{"compound": "Ti2ZrBa3O9", "space_group": "P4/mmm, tetragonal", "method": "r2SCAN", "calculated density [g/cm³]": 6.085, "mean NN distance [Å]": 2.171, "cell parameter a [Å]": 4.084, "c-axis lattice parameter [Å]": 12.15, "average distance from the Ba site to its 12 nearest neighbors [Å]": 2.881}
{"compound": "Co4Zr4Sb3P", "space_group": "P-43m, cubic", "method": "PBE", "calculated density [g/cm³]": 7.638, "mean NN distance [Å]": 2.577, "cell parameter a [Å]": 6.007, "average distance from the P site to its 4 nearest neighbors [Å]": 2.528}
{"compound": "cadmium(II) telluride", "space_group": "P6222, hexagonal", "lab value": "CdTe (cubic, F-43m): density 5.86 g/cm³", "method": "PBEsol", "calculated density [g/cm³]": 6.563, "mean NN distance [Å]": 2.837, "cell parameter a [Å]": 4.526, "average distance from the Cd site to its 4 nearest neighbors [Å]": 2.837}
{"compound": "rhodochrosite (manganous carbonate)", "space_group": "R-3c, rhombohedral", "lab value": "density 3.6 g/cm³ (rhodochrosite, mean specific gravity of gem material), a = 4.777, c = 15.66 Å (rhodochrosite, synthetic)", "method": "PBEsol", "remark": "not the ground state", "calculated density [g/cm³]": 3.776, "mean NN distance [Å]": 1.469, "cell parameter a [Å]": 4.759, "c-axis lattice parameter [Å]": 15.46, "average distance from the Mn site to its 6 nearest neighbors [Å]": 2.174}
{"compound": "LiAgSO4", "space_group": "P63, hexagonal", "method": "PBE", "calculated density [g/cm³]": 3.720, "mean NN distance [Å]": 1.704, "cell parameter a [Å]": 5.055, "c-axis lattice parameter [Å]": 8.506, "average distance from the Ag site to its 9 nearest neighbors [Å]": 2.832}
{"compound": "Al2TiLa3O9", "space_group": "P4/mmm, tetragonal", "method": "PBE", "calculated density [g/cm³]": 6.328, "mean NN distance [Å]": 2.073, "cell parameter a [Å]": 3.869, "c-axis lattice parameter [Å]": 11.62, "average distance from the Ti site to its 6 nearest neighbors [Å]": 1.970}
{"compound": "ordered AlP0.6As0.4", "space_group": "R3m, rhombohedral", "method": "PBE", "calculated density [g/cm³]": 2.864, "mean NN distance [Å]": 2.406, "cell parameter a [Å]": 3.956, "c-axis lattice parameter [Å]": 48.46, "average distance from the Al site to its 4 nearest neighbors [Å]": 2.423}
{"compound": "Fe2Si3", "space_group": "P-4c2", "method": "PBEsol", "calculated density [g/cm³]": 5.584, "mean NN distance [Å]": 2.198, "cell parameter a [Å]": 5.276, "c-axis lattice parameter [Å]": 8.373, "average distance from the Fe site to the atoms in its nearest-neighbour shell [Å]": 2.469}
{"compound": "ordered Sr0.5Ca0.5O", "space_group": "R-3m, rhombohedral", "method": "LDA", "calculated density [g/cm³]": 4.504, "mean NN distance [Å]": 2.427, "cell parameter a [Å]": 3.462, "c-axis lattice parameter [Å]": 17.02, "average distance from the O site to its 6 nearest neighbors [Å]": 2.452}
{"compound": "zinc(II) chloride", "space_group": "C2/m, monoclinic", "lab value": "ZnCl2 (phase not stated): density 2.91 g/cm³", "method": "rev-vdW-DF2", "calculated density [g/cm³]": 3.565, "mean NN distance [Å]": 2.473, "cell parameter a [Å]": 6.170, "b [Å]": 3.562, "c-axis lattice parameter [Å]": 5.777, "conventional-cell β [degrees]": 90.04}
{"compound": "Li6Cl5I", "space_group": "Cmmm, orthorhombic", "method": "PBEsol", "calculated density [g/cm³]": 2.645, "mean NN distance [Å]": 2.509, "cell parameter a [Å]": 5.286, "b [Å]": 15.58, "c-axis lattice parameter [Å]": 5.271, "average distance from the Li site to its 6 nearest neighbors [Å]": 2.627}
{"compound": "Lu2CsCAs", "space_group": "P4mm, tetragonal", "method": "PBEsol", "calculated density [g/cm³]": 5.977, "mean NN distance [Å]": 2.649, "cell parameter a [Å]": 4.605, "c-axis lattice parameter [Å]": 7.466, "average distance from the Lu site to its 2 nearest neighbors [Å]": 2.371}
{"compound": "CrIr3Si4", "space_group": "R3", "method": "PBEsol", "calculated density [g/cm³]": 11.77, "mean NN distance [Å]": 2.370, "cell parameter a [Å]": 6.691, "c-axis lattice parameter [Å]": 8.087, "average distance from the Ir site to its 13 nearest neighbors [Å]": 2.700}
{"compound": "MoNiCu", "space_group": "P3m1", "method": "PBE", "calculated density [g/cm³]": 9.165, "mean NN distance [Å]": 2.574, "cell parameter a [Å]": 2.660, "c-axis lattice parameter [Å]": 6.449, "average distance from the Mo site to its 12 nearest neighbors [Å]": 2.672}
{"compound": "ordered Ge0.5Si0.5N", "space_group": "R3m, rhombohedral", "method": "PBE+D3(BJ)", "calculated density [g/cm³]": 4.063, "mean NN distance [Å]": 1.820, "cell parameter a [Å]": 2.945, "c-axis lattice parameter [Å]": 21.02, "average distance from the Ge site to its 3 nearest neighbors [Å]": 2.010}
{"compound": "silver chromium dioxide", "space_group": "C2/m, monoclinic", "lab value": "AgCrO2 (delafossite type, R-3m): density 6.63 g/cm³", "method": "PBE", "calculated density [g/cm³]": 6.564, "mean NN distance [Å]": 2.033, "cell parameter a [Å]": 5.112, "b [Å]": 3.014, "c-axis lattice parameter [Å]": 6.508, "conventional-cell β [degrees]": 104.5}